PBEsol predicts that a Nb atom occupying a Ti lattice site (site 2 of 6) in Ti$_3$Zr$_2$ (space group Cm) (substituted fraction x = 1/18) has a substitution energy E$_{sub}$ of 0.16 eV. r2SCAN predicts that a Ga atom occupying a Ge lattice site (next to 4 Ge) in Ge$_3$Si (space group P6$_3$mc) (substituted fraction x = 1/24) (remark: doubtful: it includes the strain energy of another functional's geometry) has a substitution energy E$_{sub}$ of 0.13 eV. PBEsol predicts that a S atom occupying a P lattice site (site 2 of 2) in B$_5$P$_3$As$_2$ (space group Imm2) (substituted fraction x = 1/9) has a substitution energy E$_{sub}$ of 1.66 eV. optB88-vdW gives a Sb atom occupying a Ge lattice site in Sn$_2$CGe (space group P$\bar{4}$m2) (substituted fraction x = 1/8) (remark: doubtful: it includes the strain energy of another functional's geometry) a substitution energy E$_{sub}$ of 0.48 eV. PBE predicts that a Ta atom occupying a Hf lattice site in Fe$_2$Hf (space group Fd$\bar{3}$m) (substituted fraction x = 1/8) (remark: doubtful: it includes the strain energy of another functional's geometry) has a substitution energy E$_{sub}$ of 0.49 eV. LDA predicts that a Bi atom occupying a Sn lattice site in SnPbSSe (space group R3m) (substituted fraction x = 1/7) (remark: doubtful: it includes the strain energy of another functional's geometry) has a substitution energy E$_{sub}$ of 0.63 eV. PBEsol predicts that a Bi atom occupying a Sb lattice site in GST124 (space group R$\bar{3}$m) (substituted fraction x = 1/8) has a substitution energy E$_{sub}$ of -0.02 eV. r2SCAN+rVV10 gives Cl substituting for Se (site 1 of 2) in Mg2SSe (space group R3m) (1 in 8) (remark: doubtful: it includes the strain energy of another functional's geometry) a substitution energy E$_{sub}$ of 1.62 eV.